{"compound": "Ni5In2Sn", "space_group": "I4/mmm", "method": "PBEsol+DMFT", "computed band gap [eV]": 0.00}
{"compound": "YAuOS", "space_group": "Cmme", "system": "-1% biaxial strain in the (001) plane", "method": "r2SCAN", "energy relative to the unstrained cell [meV/atom]": 2.058, "mean in-plane stress, positive in tension [GPa]": -1.808}
{"compound": "Rb2CuAgHfTe4", "space_group": "C222", "system": "at 3 GPa", "method": "HSE06", "lattice constant a [Å]": 6.293, "lattice constant b [Å]": 14.30, "lattice constant c [Å]": 6.115, "density [g/cm³]": 6.222, "mean distance to the nearest neighbour [Å]": 2.868, "shortest distance from Te to its first shell of neighbours [Å]": 2.616}
{"compound": "PbGeP2", "space_group": "I-42d", "method": "WC", "density of states within about 0.2 eV of the Fermi level [states/eV per atom]": 0.040}